First-principles data

Q: What does rev-vdW-DF2 give for Ni(cyclo[CCHCHCHCH])(CH2CHCH2) adsorbed on Al/Ni-terminated NiAl(110) precovered with 12.8 Al per nm² (0.94 nm² cell) (remark: the surface itself rearranges; an adsorbed state may be short-lived)?
A: The shortest Ni-Al distance (adsorbate Ni, surface Al) is 2.48 Å, the shortest C-Al distance (adsorbate C, surface Al) is 2.03 Å, the longest Ni-C bond length in the adsorbate is 2.32 Å and the longest intra-adsorbate C-C bond length is 1.47 Å.